{"compound": "Rb2Ac2NpS6", "space_group": "C2/m", "method": "r²SCAN+rVV10", "5f-projected electron count per Np site in the occupied bands": 3.9, "centre of gravity of the occupied Np 5f states with respect to the top of the valence band [eV]": -0.63, "3p-projected electron count per S site in the occupied bands": 4.7, "centre of gravity of the occupied S 3p states with respect to the top of the valence band [eV]": -1.65}
{"compound": "C12H7LaN2O7", "space_group": "Cc", "method": "r²SCAN+rVV10", "5d-projected electron count per La site in the occupied bands": 1.1, "centre of gravity of the occupied La 5d states with respect to the top of the valence band [eV]": -4.04, "4f-projected electron count per La site in the occupied bands": 0.2, "centre of gravity of the occupied La 4f states with respect to the top of the valence band [eV]": -2.78, "2p-projected electron count per C site in the occupied bands": 2.4, "centre of gravity of the occupied C 2p states with respect to the top of the valence band [eV]": -5.41}
{"compound": "B2 MgAg", "method": "DFT (r2SCAN)", "4d-projected electron count per Ag site in the occupied bands": 9.9, "band center ε_4d − E_F of occupied Ag states [eV]": -5.37}
{"compound": "Rh3Bi2As", "space_group": "Cmc21", "method": "DFT (r2SCAN)", "4s-projected electron count per As site in the occupied bands": 1.6, "band center ε_4s − E_F of occupied As states [eV]": -12.11, "4p-projected electron count per As site in the occupied bands": 3.4, "band center ε_4p − E_F of occupied As states [eV]": -4.67}
{"compound": "Au4Ga", "space_group": "Cmmm", "method": "DFT (r2SCAN)", "5d-projected electron count per Au site in the occupied bands": 9.7, "band center ε_5d − E_F of occupied Au states [eV]": -4.69, "4s-projected electron count per Ga site in the occupied bands": 1.4, "band center ε_4s − E_F of occupied Ga states [eV]": -7.12, "4p-projected electron count per Ga site in the occupied bands": 2.4, "band center ε_4p − E_F of occupied Ga states [eV]": -4.27}
{"compound": "C14H13CuN2O6P", "space_group": "P-1", "method": "r²SCAN+rVV10", "2p-projected electron count per N site in the occupied bands": 3.6, "centre of gravity of the occupied N 2p states with respect to the top of the valence band [eV]": -5.27, "1s-projected electron count per H site in the occupied bands": 0.6, "centre of gravity of the occupied H 1s states with respect to the top of the valence band [eV]": -6.15, "3d-projected electron count per Cu site in the occupied bands": 9.2, "centre of gravity of the occupied Cu 3d states with respect to the top of the valence band [eV]": -1.98}
{"compound": "Ti4MoRh3", "space_group": "I4/mmm", "method": "DFT (r2SCAN)", "3d-projected electron count per Ti site in the occupied bands": 2.8, "band center ε_3d − E_F of occupied Ti states [eV]": -2.61, "4d-projected electron count per Mo site in the occupied bands": 5.6, "band center ε_4d − E_F of occupied Mo states [eV]": -2.15, "4d-projected electron count per Rh site in the occupied bands": 8.3, "band center ε_4d − E_F of occupied Rh states [eV]": -3.64}
{"compound": "Pd2Ag5Au2", "space_group": "P-1", "method": "DFT (r2SCAN)", "4d-projected electron count per Pd site in the occupied bands": 9.5, "band center ε_4d − E_F of occupied Pd states [eV]": -2.14, "4d-projected electron count per Ag site in the occupied bands": 9.9, "band center ε_4d − E_F of occupied Ag states [eV]": -4.62, "5d-projected electron count per Au site in the occupied bands": 9.8, "band center ε_5d − E_F of occupied Au states [eV]": -4.23}
{"compound": "Au2SeS", "space_group": "Cm", "method": "r²SCAN+rVV10", "5d-projected electron count per Au site in the occupied bands": 9.4, "centre of gravity of the occupied Au 5d states with respect to the top of the valence band [eV]": -3.75, "4p-projected electron count per Se site in the occupied bands": 4.4, "centre of gravity of the occupied Se 4p states with respect to the top of the valence band [eV]": -3.36, "3p-projected electron count per S site in the occupied bands": 4.6, "centre of gravity of the occupied S 3p states with respect to the top of the valence band [eV]": -3.51}
{"compound": "Ca2YPaN4", "space_group": "P2/m", "method": "DFT (r2SCAN)", "2p-projected electron count per N site in the occupied bands": 4.2, "centre of gravity of the occupied N 2p states with respect to the top of the valence band [eV]": -1.49}
{"compound": "LiTaIr2", "space_group": "Fm-3m", "method": "DFT (r2SCAN)", "5d-projected electron count per Ta site in the occupied bands": 3.9, "band center ε_5d − E_F of occupied Ta states [eV]": -4.09, "5d-projected electron count per Ir site in the occupied bands": 8.0, "band center ε_5d − E_F of occupied Ir states [eV]": -3.77}
{"compound": "C22H12N6NiS4", "space_group": "P-1", "method": "r²SCAN+rVV10", "1s-projected electron count per H site in the occupied bands": 0.6, "centre of gravity of the occupied H 1s states with respect to the top of the valence band [eV]": -7.05, "3p-projected electron count per S site in the occupied bands": 4.2, "centre of gravity of the occupied S 3p states with respect to the top of the valence band [eV]": -3.44}